Formula; Space group; Case; Theory; Result
Ca2Pd9Hg; P4/mmm; (112) surface; r2SCAN; work function 4.03 eV
W₃Ir₂Pt₃; Amm2; -; r2SCAN; magnetic moment 0.00 μB/atom
YB₃C₃; Pm3̄n; -; HSE06; calculated band gap 1.02 eV
Cs2Ti6O13; C2/m; no spin; HSE06; volume 13.4 Å³/atom
Pt7In16; Fm-3m; no spin; r2SCAN; volume 22.5 Å³/atom
cubic perovskite cesium magnesium fluoride; -; -; r2SCAN+rVV10; magnetic moment 0.00 μB/atom
ZnSnP₂ (zinc tin phosphide); Cm; -; DD-RSH-CAM with spin-orbit coupling; calculated excess of the least direct gap over the band gap by DD-RSH-CAM 0.00 eV
Bi₃InO₆; R3̄; -; r2SCAN+rVV10; formation energy -1.42 eV/atom